Simulation summary

| compound | symmetry | functional | remark | formation energy [eV atom⁻¹] | expt. |
|---|---|---|---|---|---|
| ordered In₀.₅Ga₀.₅P₀.₅Sb₀.₅ | P222₁ | PBE | - | -0.16 | - |
| Mg2TiGeO6 | R3 | PBE | - | -2.50 | - |
| Ni2AsBr | P-4m2 | MACE-MPA-0 (machine-learned potential) | - | -0.04 | - |
| PbSiGe2 | P3m1 | r2SCAN+rVV10 | doubtful: it includes the strain energy of another functional's geometry | 0.29 | - |
| GaB2PAs2 | P3m1 | LDA | - | 0.00 | - |
| Cs₄InNbBr₁₂ | R3̄m | PBE | - | -1.43 | - |
| Zr₂Ti₂CoPt | C2/m | PET-OMat-S (machine-learned potential) | - | -0.55 | - |
| MgCd₅S₃Se₃ | P3m1 | PBE | - | -0.75 | - |
| Dy2CoGa8 | P4/mmm | PBE | - | -0.49 | - |
| Mo2Rh | Fm-3m | r2SCAN | doubtful: it includes the strain energy of another functional's geometry | 0.79 | - |
| antifluorite dimagnesium germanide | - | PBEsol | - | -0.29 | formation enthalpy -115 kJ/mol (CaF2 type (C1), 298 K) |
| ZrGeSi | F222 | PBEsol | - | -0.64 | - |
| Pb₆C₅Ge | P3m1 | PET-OMAD-S (machine-learned potential) | doubtful: it includes the strain energy of another functional's geometry | 1.35 | - |
| Sr₂HfSnO₆ | I4/m | r2SCAN | doubtful: it includes the strain energy of another functional's geometry | -3.14 | - |
| ordered HfTa₁.₅Nb₀.₅N₃ | P6̄m2 | SevenNet-l3i5 (machine-learned potential) | - | -1.34 | - |
| CaMgS₂ | Fd3̄m | PET-MAD-S 1.6 (machine-learned potential) | - | -2.08 | - |
| Cs₂AuAlI₆ | P4/mmm | MACE-MPA-0 (machine-learned potential) | - | -0.99 | - |
| ordered Ta₀.₆Nb₀.₄Ru | P2/m | MS2 | doubtful: it includes the strain energy of another functional's geometry | -0.32 | - |
| NiSb (nickel monoantimonide) | Fm3̄m | rSCAN | - | 0.04 | NiSb (γ, P63/mmc): formation enthalpy -66.2 kJ/mol |
| Rb₂YAuCl₆ | Fm3̄m | WC | doubtful: it includes the strain energy of another functional's geometry | -1.82 | - |
| WTaSe₂Te₂ | P6̄m2 | rev-vdW-DF2 | doubtful: it includes the strain energy of another functional's geometry | -0.31 | - |
| ordered Al₀.₅Sc₀.₂₅In₀.₂₅N | I4̄m2 | PBE+D2 | - | -0.97 | - |
| CoSb₆Se₂ | P6̄2m | AM05 | doubtful: it includes the strain energy of another functional's geometry | 0.17 | - |
| GeZrN₂ | P6̄m2 | LDA | - | -0.67 | - |